Crystal	Space group	System	Theory	Result
Sr2CuInO3S	P4/nmm	+1.6% biaxial strain in the (001) plane, other dimensions held	SevenNet-0 (machine-learned potential)	minimum optical phonon frequency ω_min at the Γ point (imaginary modes negative) -80.96 cm^-1
monoclinic Cu2ZnSiO4	C2/m	-	r2SCAN	minimum optical phonon frequency ω_min at the Γ point (imaginary modes negative) 115.8 cm^-1; average high-frequency dielectric constant 5.466; long-wavelength index of refraction (isotropic average) 2.338
NaCdGaTe3	Cm	-	MACE-MPA-0 (machine-learned potential)	minimum optical phonon frequency ω_min at the Γ point (imaginary modes negative) 25.03 cm^-1
D022 VPt3	-	uniaxially strained by +1.5% along [110]	MEAM (force field)	minimum optical phonon frequency ω_min at the Γ point (imaginary modes negative) 117.4 cm^-1
rhombohedral magnesium hafnate	R-3	-	PBEsol	minimum optical phonon frequency ω_min at the Γ point (imaginary modes negative) 128.0 cm^-1; average high-frequency dielectric constant 4.016; lattice thermal conductivity at 300 K, averaged over x, y and z 8.679 W/mK; 300 K lattice thermal conductivity (LTC) transverse to the c axis 8.793 W/mK; isotopically pure lattice thermal conductivity κ_pure at 300 K, averaged over x, y and z 8.730 W/mK; long-wavelength index of refraction (isotropic average) 2.004
B2NP	P-4m2	-	LDA	minimum optical phonon frequency ω_min at the Γ point (imaginary modes negative) 408.2 cm^-1
rhombohedral scandium iodide	R-3	-	r2SCAN+D3(BJ)	minimum optical phonon frequency ω_min at the Γ point (imaginary modes negative) 44.82 cm^-1
tetragonal CdPdAu6	I4/mmm	-	PBEsol	minimum optical phonon frequency ω_min at the Γ point (imaginary modes negative) 55.31 cm^-1
monoclinic ordered Cd1.5Zn0.5SnO3	C2	-	r2SCAN	minimum optical phonon frequency ω_min at the Γ point (imaginary modes negative) -86.62 cm^-1
tetragonal ordered In0.5Ga0.5BN2	I-42m	-	r2SCAN+D3(BJ)	minimum optical phonon frequency ω_min at the Γ point (imaginary modes negative) 210.9 cm^-1; average high-frequency dielectric constant 5.847; long-wavelength index of refraction (isotropic average) 2.418; birefringence Δn (ne − no) 0.114
L12 Pt3In	Pm-3m	-	AM05	minimum optical phonon frequency ω_min at the Γ point (imaginary modes negative) 105.6 cm^-1
monoclinic SrNbP2O8	C2/m	-	r2SCAN	minimum optical phonon frequency ω_min at the Γ point (imaginary modes negative) 31.10 cm^-1